First-principles data

According to r2SCAN+SOC, electrons in monoclinic MgSrBaSi2O7 [P21] has a Seebeck coefficient (1e+18 cm⁻³ doping, 600 K) of -486 uV/K, a Seebeck coefficient (1e+19 cm⁻³ doping, 600 K) of -290 uV/K and a Seebeck coefficient (1e+20 cm⁻³ doping, 600 K) of -118 uV/K.
According to HSE06+SOC, electrons in BaSr2As2 [P-3m1] has a Seebeck coefficient (1e+18 cm⁻³ doping, 600 K) of -642 uV/K, a Seebeck coefficient (1e+19 cm⁻³ doping, 600 K) of -445 uV/K, a Seebeck coefficient (1e+20 cm⁻³ doping, 600 K) of -253 uV/K and a Seebeck coefficient (1e+21 cm⁻³ doping, 600 K) of -101 uV/K.
According to r2SCAN+SOC, holes in hexagonal KAs4O6I [P6/mmm] has a Seebeck coefficient (1e+18 cm⁻³ doping, 600 K) of 687 uV/K, a Seebeck coefficient (1e+19 cm⁻³ doping, 600 K) of 489 uV/K, a Seebeck coefficient (1e+20 cm⁻³ doping, 600 K) of 293 uV/K and a Seebeck coefficient (1e+21 cm⁻³ doping, 600 K) of 108 uV/K.
According to r2SCAN+SOC, holes in YMgCuP2 [P3m1] (remark: The undoped crystal's own electrons and holes change the coefficient by 10 μV/K or more up to 10¹⁹ per cm³ at 600 K and up to 10¹⁹ at 900 K, and the second set's often at heavier doping and lower temperature too. Those values hang on the gap, and on giving electrons and holes the same relaxation time. r2SCAN usually makes a gap too narrow. HSE06 gives these bands a gap of 0.77 eV) has a Seebeck coefficient (1e+18 cm⁻³ doping, 600 K) of 169 uV/K, a Seebeck coefficient (1e+19 cm⁻³ doping, 600 K) of 317 uV/K, a Seebeck coefficient (1e+20 cm⁻³ doping, 600 K) of 155 uV/K and a Seebeck coefficient (1e+21 cm⁻³ doping, 600 K) of 53 uV/K.
According to r2SCAN+SOC, holes in cryolite-type YK3F6 [P21/c] (remark: The holes are so heavy that they may hop rather than move in bands, which the calculation assumes) has a Seebeck coefficient (1e+18 cm⁻³ doping, 600 K) of 867 uV/K, a Seebeck coefficient (1e+19 cm⁻³ doping, 600 K) of 669 uV/K, a Seebeck coefficient (1e+20 cm⁻³ doping, 600 K) of 470 uV/K and a Seebeck coefficient (1e+21 cm⁻³ doping, 600 K) of 272 uV/K.
According to r2SCAN+SOC, electrons in zircon (ZrSiO4) has a Seebeck coefficient (1e+18 cm⁻³ doping, 600 K) of -840 uV/K, a Seebeck coefficient (1e+19 cm⁻³ doping, 600 K) of -642 uV/K, a Seebeck coefficient (1e+20 cm⁻³ doping, 600 K) of -443 uV/K and a Seebeck coefficient (1e+21 cm⁻³ doping, 600 K) of -245 uV/K.
At the HSE06+SOC level, electrons in AgSb(SO4)2 [R-3] shows a Seebeck coefficient (1e+18 cm⁻³ doping, 600 K) of -554 uV/K, a Seebeck coefficient (1e+19 cm⁻³ doping, 600 K) of -357 uV/K, a Seebeck coefficient (1e+20 cm⁻³ doping, 600 K) of -175 uV/K and a Seebeck coefficient (1e+21 cm⁻³ doping, 600 K) of -58 uV/K.
According to HSE06+SOC, holes in trigonal V5K3O14 [P31m] has a Seebeck coefficient (1e+18 cm⁻³ doping, 600 K) of 809 uV/K, a Seebeck coefficient (1e+19 cm⁻³ doping, 600 K) of 610 uV/K, a Seebeck coefficient (1e+20 cm⁻³ doping, 600 K) of 412 uV/K and a Seebeck coefficient (1e+21 cm⁻³ doping, 600 K) of 212 uV/K.
At the r2SCAN+SOC level, holes in rock-salt PbTe [Fm-3m] (remark: The undoped crystal's own electrons and holes change the coefficient by 10 μV/K or more up to 10¹⁸ per cm³ at 300 K, up to 10¹⁹ at 600 K and up to 10²⁰ at 900 K, and the second set's often at heavier doping and lower temperature too. Those values hang on the gap, and on giving electrons and holes the same relaxation time. r2SCAN usually makes a gap too narrow. HSE06 gives these bands a gap of 0.20 eV) shows a Seebeck coefficient (1e+18 cm⁻³ doping, 600 K) of 21 uV/K, a Seebeck coefficient (1e+19 cm⁻³ doping, 600 K) of 244 uV/K, a Seebeck coefficient (1e+20 cm⁻³ doping, 600 K) of 229 uV/K and a Seebeck coefficient (1e+21 cm⁻³ doping, 600 K) of 102 uV/K.
At the r2SCAN+SOC level, holes in Cs2NaAsO4 [P21/m] (remark: The holes are so heavy that they may hop rather than move in bands, which the calculation assumes) shows a Seebeck coefficient (1e+18 cm⁻³ doping, 600 K) of 852 uV/K, a Seebeck coefficient (1e+19 cm⁻³ doping, 600 K) of 653 uV/K, a Seebeck coefficient (1e+20 cm⁻³ doping, 600 K) of 455 uV/K and a Seebeck coefficient (1e+21 cm⁻³ doping, 600 K) of 260 uV/K.
According to r2SCAN+SOC, electrons in orthorhombic Nb2BaO6 [Pmma] has a Seebeck coefficient (1e+18 cm⁻³ doping, 600 K) of -630 uV/K, a Seebeck coefficient (1e+19 cm⁻³ doping, 600 K) of -432 uV/K, a Seebeck coefficient (1e+20 cm⁻³ doping, 600 K) of -236 uV/K and a Seebeck coefficient (1e+21 cm⁻³ doping, 600 K) of -70 uV/K.
At the r2SCAN+SOC level, electrons in AgScTe2 [P-3m1] (remark: The undoped crystal's own electrons and holes change the coefficient by 10 μV/K or more up to 10¹⁸ per cm³ at 300 K, up to 10²⁰ at 600 K and up to 10²⁰ at 900 K, and the second set's often at heavier doping and lower temperature too. Those values, of which some even have their sign reversed, hang on the gap, and on giving electrons and holes the same relaxation time. r2SCAN usually makes a gap too narrow. HSE06 gives these bands a gap of 0.52 eV) shows a Seebeck coefficient (1e+18 cm⁻³ doping, 600 K) of 30 uV/K, a Seebeck coefficient (1e+19 cm⁻³ doping, 600 K) of -119 uV/K, a Seebeck coefficient (1e+20 cm⁻³ doping, 600 K) of -250 uV/K and a Seebeck coefficient (1e+21 cm⁻³ doping, 600 K) of -114 uV/K.
According to HSE06+SOC, holes in Nb3TeI7 [P3m1] has a Seebeck coefficient (1e+18 cm⁻³ doping, 600 K) of 686 uV/K, a Seebeck coefficient (1e+19 cm⁻³ doping, 600 K) of 488 uV/K, a Seebeck coefficient (1e+20 cm⁻³ doping, 600 K) of 298 uV/K and a Seebeck coefficient (1e+21 cm⁻³ doping, 600 K) of 137 uV/K.
At the r2SCAN+SOC level, electrons in trigonal CdSb2O6 [P-31m] shows a Seebeck coefficient (1e+18 cm⁻³ doping, 600 K) of -415 uV/K, a Seebeck coefficient (1e+19 cm⁻³ doping, 600 K) of -223 uV/K and a Seebeck coefficient (1e+20 cm⁻³ doping, 600 K) of -75 uV/K.
According to HSE06+SOC, electrons in dolomite-type CaSnB2O6 has a Seebeck coefficient (1e+18 cm⁻³ doping, 600 K) of -547 uV/K, a Seebeck coefficient (1e+19 cm⁻³ doping, 600 K) of -350 uV/K, a Seebeck coefficient (1e+20 cm⁻³ doping, 600 K) of -168 uV/K and a Seebeck coefficient (1e+21 cm⁻³ doping, 600 K) of -57 uV/K.
According to HSE06+SOC, holes in PtSe4 [P21/c] has a Seebeck coefficient (1e+18 cm⁻³ doping, 600 K) of -14 uV/K, a Seebeck coefficient (1e+19 cm⁻³ doping, 600 K) of -10 uV/K, a Seebeck coefficient (1e+20 cm⁻³ doping, 600 K) of 21 uV/K and a Seebeck coefficient (1e+21 cm⁻³ doping, 600 K) of 54 uV/K.
According to r2SCAN+SOC, electrons in In2Se3 [Cc] has a Seebeck coefficient (1e+18 cm⁻³ doping, 600 K) of -344 uV/K, a Seebeck coefficient (1e+19 cm⁻³ doping, 600 K) of -164 uV/K and a Seebeck coefficient (1e+20 cm⁻³ doping, 600 K) of -54 uV/K.
According to HSE06+SOC, electrons in zircon-type YAsO4 [I41/amd] has a Seebeck coefficient (1e+18 cm⁻³ doping, 600 K) of -487 uV/K, a Seebeck coefficient (1e+19 cm⁻³ doping, 600 K) of -291 uV/K and a Seebeck coefficient (1e+20 cm⁻³ doping, 600 K) of -120 uV/K.
At the r2SCAN+SOC level, electrons in Ca2InAlS5 [Cmc21] shows a Seebeck coefficient (1e+18 cm⁻³ doping, 600 K) of -647 uV/K, a Seebeck coefficient (1e+19 cm⁻³ doping, 600 K) of -448 uV/K, a Seebeck coefficient (1e+20 cm⁻³ doping, 600 K) of -253 uV/K and a Seebeck coefficient (1e+21 cm⁻³ doping, 600 K) of -84 uV/K.
At the r2SCAN+SOC level, electrons in NaLiSe [Pnma] shows a Seebeck coefficient (1e+18 cm⁻³ doping, 600 K) of -412 uV/K, a Seebeck coefficient (1e+19 cm⁻³ doping, 600 K) of -221 uV/K and a Seebeck coefficient (1e+20 cm⁻³ doping, 600 K) of -75 uV/K.
At the HSE06+SOC level, holes in monoclinic K3VO10S2 [P21] (remark: The holes are so heavy that they may hop rather than move in bands, which the calculation assumes) shows a Seebeck coefficient (1e+18 cm⁻³ doping, 600 K) of 821 uV/K, a Seebeck coefficient (1e+19 cm⁻³ doping, 600 K) of 623 uV/K, a Seebeck coefficient (1e+20 cm⁻³ doping, 600 K) of 424 uV/K and a Seebeck coefficient (1e+21 cm⁻³ doping, 600 K) of 226 uV/K.
At the HSE06+SOC level, holes in half-Heusler BiNiLu [F-43m] shows a Seebeck coefficient (1e+18 cm⁻³ doping, 600 K) of -15 uV/K, a Seebeck coefficient (1e+19 cm⁻³ doping, 600 K) of 22 uV/K and a Seebeck coefficient (1e+20 cm⁻³ doping, 600 K) of 108 uV/K.
According to r2SCAN+SOC, electrons in orthorhombic PdK2As2 [Cmcm] (remark: The undoped crystal's own electrons and holes change the coefficient by 10 μV/K or more up to 10¹⁸ per cm³ at 600 K and up to 10¹⁹ at 900 K, and the second set's often at heavier doping and lower temperature too. Those values hang on the gap, and on giving electrons and holes the same relaxation time. r2SCAN usually makes a gap too narrow. HSE06 gives these bands a gap of 1.53 eV) has a Seebeck coefficient (1e+18 cm⁻³ doping, 600 K) of -687 uV/K, a Seebeck coefficient (1e+19 cm⁻³ doping, 600 K) of -542 uV/K, a Seebeck coefficient (1e+20 cm⁻³ doping, 600 K) of -344 uV/K and a Seebeck coefficient (1e+21 cm⁻³ doping, 600 K) of -153 uV/K.
At the r2SCAN+SOC level, electrons in orthorhombic Sr3GeO [Imma] (remark: The undoped crystal's own electrons and holes change the coefficient by 10 μV/K or more up to 10¹⁸ per cm³ at 600 K and up to 10¹⁹ at 900 K, and the second set's often at heavier doping and lower temperature too. Those values hang on the gap, and on giving electrons and holes the same relaxation time. r2SCAN usually makes a gap too narrow. HSE06 gives these bands a gap of 0.56 eV) shows a Seebeck coefficient (1e+18 cm⁻³ doping, 600 K) of -377 uV/K, a Seebeck coefficient (1e+19 cm⁻³ doping, 600 K) of -282 uV/K and a Seebeck coefficient (1e+20 cm⁻³ doping, 600 K) of -121 uV/K.